formula, case, theory, remark, result
dried a-SiO₂ slab with a free OH coverage of 1.4 nm⁻² and strained Si exposed at the surface, "N atom (bonded to H and 2 C) of intact adsorbed imidazole, coverage 0.69 per nm²", r2SCAN+rVV10, "one small patch, and a learned potential made the glass; the surface is metastable, as it has a lower form", bond length N-H 1.01 Å; shortest bond length N-C 1.34 Å; longest bond length N-C 1.38 Å; height above the adsorbate-free surface's top heavy atom 1.8 Å
β-Si₃N₄ (0001) with surface densities of 6.0 nm⁻² for NH₂ and 6.0 nm⁻² for NH, "surface N atom (bonded to 2 H and Si, and to Al of the adsorbate; donating an H bond to N; level with the adsorbate-free surface's top heavy atom; one of 2 alike) beside the adsorbed product of the step N-AlEt2* + NH3 → N-AlEt(NH2)* + C2H6 (earlier: AlEt3 monomer binds at N-H and loses Et as C2H6), coverage 0.67 per nm²", r2SCAN+rVV10, the product may have lower forms, bond length N-H 1.02 Å; bond length N-Si 1.78 Å; bond length N-Al (to the adsorbate) 2.23 Å; hydrogen-bond length from H to its acceptor (donated to N) 2.18 Å